Calculated properties

compound  symmetry  case  method  result
orthorhombic dysprosium nickel germanide (DyNiGe3)  Cmmm  -  DFT-r2SCAN  ε2 at 3 eV excluding the intraband (Drude) term 15; ε2 at 5 eV excluding the intraband (Drude) term 11
tetragonal lanthanum yttrium selenide (La4YSe5)  I4/m  -  r2SCAN+rVV10  first-neighbor distance r(Y–Se) 2.89 angstrom; first-neighbor distance r(La–Se) 3.02 angstrom
trigonal rubidium gallium zirconium chloride (RbGaZrCl6)  P-31c  -  r2SCAN+rVV10  density of states effective mass for electrons 25 m_e; conduction-band effective DOS at 300 K 3e+21 cm^-3; energy of the next conduction band above the lowest one 0.00 eV; effective hole mass 15 m_e; density-of-states mass md* for holes 20 m_e; effective valence band density of states (300 K) 2.2e+21 cm^-3
trigonal ordered Ba0.5Sr0.5AuSb  P-3m1  -  r2SCAN+rVV10  bare plasma frequency ωpl 1.13 eV; r.m.s. Fermi speed 7.63 ×10⁵ m/s; ρλ 323 ×10⁻¹⁶ Ω m²; minimum plasma frequency 0.36 eV; maximum plasma energy ħω_p 1.36 eV; ρ × λ (best axis) 230 ×10⁻¹⁶ Ω m²
monoclinic MgN2Cl2  C2/m  -  r2SCAN+rVV10  electron effective mass parallel to the layers 1.7 m_e; density of states effective mass for electrons 5.3 m_e; conduction-band effective DOS at 300 K 3.1e+20 cm^-3; energy of the next conduction band above the lowest one 0.67 eV; effective hole mass 4.7 m_e; in-plane mh* 3.2 m_e
In4SeS3  Pmn21  -  r2SCAN+rVV10  electron effective mass along a 0.30 m_e; conduction-band effective mass along b 0.46 m_e; effective electron mass in the c direction 0.97 m_e
Zr2Co2Ga  C2/c  -  DFT-r2SCAN  calculated Eg 0.0 eV
Yb7Ni4InGe12  P4/m  -  DFT-r2SCAN  average QTAIM atomic volume of Yb 15.8 Å³; average QTAIM atomic volume of Ni 14.2 Å³; average QTAIM atomic volume of In 26.9 Å³; average QTAIM atomic volume of Ge 21.1 Å³
monoclinic ordered NbRuSb0.5As0.5  Pm  99Ru Mössbauer parameters  DFT-r2SCAN  mean isomer shift δ with respect to metallic ruthenium -0.21 mm/s
tetragonal magnesium zinc beryllium oxide (MgZn2BeO4)  I-42m  -  GW (G₀W₀@r2SCAN)  calculated Eg 4.8 eV
hexagonal Ca-Mg compound Ca3Mg4  P63/m  -  DFT-r2SCAN  reflectivity at 450 nm 69 %; reflectivity at 550 nm 80 %; reflectivity at 633 nm 81 %; reflectivity at 650 nm 81 %
rhombohedral Ba-Sr-Pd-Al compound BaSrPdAl  R3m  -  r2SCAN+rVV10  N(EF) 0.67 per eV per atom
AsTeS2  P1  -  r2SCAN+rVV10  electron effective mass parallel to the layers 1.7 m_e; density of states effective mass for electrons 0.75 m_e; conduction-band effective DOS at 300 K 1.6e+19 cm^-3; energy of the next conduction band above the lowest one 0.40 eV; effective hole mass 0.66 m_e; in-plane mh* 2.0 m_e
Nb3Ge2  P4/mbm  -  DFT-r2SCAN  formation energy from the elements -0.5 eV atom⁻¹
orthorhombic calcium gold tin germanide (Ca3Au7Sn2Ge2)  Imm2  -  DFT-r2SCAN  Ca 3d contribution to N(EF) in states per eV per Ca atom 0.32; Au 5d contribution to N(EF) in states per eV per Au atom 0.097; Sn 5s contribution to N(EF) in states per eV per Sn atom 0.080; Sn 5p contribution to N(EF) in states per eV per Sn atom 0.38; Ge 4s contribution to N(EF) in states per eV per Ge atom 0.046; Ge 4p contribution to N(EF) in states per eV per Ge atom 0.43
Co2Pt  I4/mmm  -  DFT-r2SCAN  volume magnetization μ0M 1.31 T; spin polarisation at the Fermi level -63 %